Simulation summary

We ran PBE on ordered Ga$_{0.2}$Al$_{0.8}$P (100) (I$\bar{4}$m2, #119) (3.9 Å thick) and found that its theoretical E$_{gap}$ is 2.2 eV. We ran revTPSS on InVO$_3$ (R3c, #161) and found that its theoretical E$_{gap}$ is 0.0 eV.